Computed values

Crystal, System, Theory, Remark, Result
a free-standing (112) film of 8 cation layers cut from tetragonal (P42/nmc) HfO2, "indexed on a 3.6 × 3.6 × 5.2 Å cell, with 4 H2O taken up on each face per 36 Å² cell", one-shot HSE06 on r2SCAN+rVV10 orbitals and geometries, not checked against measurements; it may have no barrier to the lower form; only metastable, energy relative to the bulk monoclinic (P21/c) phase and free H2O at 0 K 15.3 meV per cation
freestanding (101)-oriented tetragonal ZrO2 (P42/nmc) thin film with a thickness of 5 cation layers, "indexing cell 3.6 Å × 3.6 Å × 5.2 Å, H2O uptake of 3 per 45 Å² per side", r2SCAN on r2SCAN+rVV10 geometries, not checked against measurements, energy relative to the bulk monoclinic (P21/c) phase and free H2O at 0 K 66.5 meV per cation; energy of the crystal that it was cut from relative to the bulk monoclinic (P21/c) phase 79.8 meV per cation
nonpolar o-phase (Pbcn) Hf0.5Zr0.5O2 (001) film with 6 layers of metal ions and vacuum on both sides, "Miller indices referred to a 5.0 × 5.7 × 5.2 Å cell, alternating Hf and Zr planes, 1 H2O adsorbed per 28 Å² cell on each surface", PBEsol on r2SCAN+rVV10 geometries, not checked against measurements, energy relative to the bulk monoclinic (P21/c) phase and free H2O at 0 K 328.3 meV per cation; energy of the crystal that it was cut from relative to the bulk monoclinic (P21/c) phase 146.6 meV per cation